First-principles data

## H2O2 adsorbed on bare TiN(111), ending in Ti, coverage 1.08 per nm², reacted: split into 2 × OH (on Ti), 1 O-O bond opened
rev-vdW-DF2 results
remark: may include a change of the slab's magnetic state
shortest O_ads–Ti_surf bond distance: 2.12 Å